Calculated properties

We ran PBE0+D3(BJ) on cubic La₃YAl₄O₁₂ [Im-3m] (remark: doubtful: it includes the strain energy of another functional's geometry) and found that its ΔE_mix vs. Pm-3m LaAlO₃ and Pm-3m YAlO₃ is 3.950 meV per atom.